{"compound": "tetragonal SrAg2AuGa4", "space_group": "I4/mmm, No. 139", "system": "+3.6% strain applied along the [001] axis", "method": "r2SCAN", "remark": "doubtful", "E_strain [meV atom⁻¹]": 2.861}
{"compound": "Pd7Cd", "space_group": "Fm-3m", "system": "+2.4% biaxial strain in the (110) plane", "method": "GFN1-xTB (tight binding)", "E_strain [meV atom⁻¹]": 6.712, "average in-plane stress (tensile positive) [GPa]": 3.115}